Calculated properties

rev-vdW-DF2 run on monoclinic HfZr2S3Se3 (Cm), (001) biaxial strain, ε = +0.8% finished: hole mass (harmonic mean over directions) = 0.341 m_e, energy relative to the unstrained cell = 1.257 meV/atom, mean in-plane stress, positive in tension = 1.132 GPa
DFT (r2SCAN) run on rhombohedral Pb4MgS2Se3 (R-3m) finished: hole mass (harmonic mean over directions) = 0.169 m_e, shear modulus (Hill average) = 29.33 GPa, Young's modulus (Hill average) = 75.03 GPa, elastic constant C11 = 89.20 GPa, elastic constant C12 = 36.62 GPa
r2SCAN+D4 run on orthorhombic Li12As2BiP (Imm2) (remark: doubtful) finished: hole mass (harmonic mean over directions) = 0.414 m_e
TASK run on monoclinic AsOF (Cc), (100) biaxial strain, ε = +3% finished: hole mass (harmonic mean over directions) = 1.798 m_e
mBJ run on ferroelectric orthorhombic ZrO2 finished: hole mass (harmonic mean over directions) = 2.132 m_e
r2SCAN+rVV10 run on La2SiBr2 (R-3m) (remark: doubtful) finished: hole mass (harmonic mean over directions) = 0.915 m_e
DFT (r2SCAN) run on monoclinic CsTiSe2 (C2/c), (100) biaxial strain, ε = -1% (remark: doubtful) finished: hole mass (harmonic mean over directions) = 4.077 m_e
AM05 run on trigonal Cd5ZnS3Se3 (P3m1), (10-10) biaxial strain, ε = -2.25% finished: hole mass (harmonic mean over directions) = 0.287 m_e
vdW-DF run on monoclinic CaS2O5 (C2/c) finished: hole mass (harmonic mean over directions) = 4.989 m_e
optB88-vdW run on C3H9ClPb (P21/m), at 4 GPa (remark: doubtful) finished: hole mass (harmonic mean over directions) = 1.966 m_e
DFT-PBEsol run on LaTiNO2 (I212121) (remark: doubtful) finished: hole mass (harmonic mean over directions) = 0.857 m_e
DFT (LDA) run on monoclinic C4H4I2HgN2 (C2/c) (remark: doubtful: it relaxed to a cell whose proportions differ from the given one's by over 8%) finished: hole mass (harmonic mean over directions) = 0.517 m_e
HISS run on monoclinic C6H4BCl3N2Se (C2/m), pressurized to 3 GPa (remark: doubtful) finished: hole mass (harmonic mean over directions) = 1.623 m_e
DFT-PBEsol run on triclinic Li2AlGaSSe3 (P1) finished: hole mass (harmonic mean over directions) = 0.539 m_e
DFT-PBEsol run on BaScLiSSe2 (Cmcm) finished: hole mass (harmonic mean over directions) = 0.419 m_e
mBJ run on tetragonal Au2ScAsSe4 (I-4) finished: hole mass (harmonic mean over directions) = 0.831 m_e